DFT results

GW (G0W0@PBE) gives zinc-blende BeS in F-43m (at 9 GPa) a calculated lowest direct bandgap of 7.267 eV.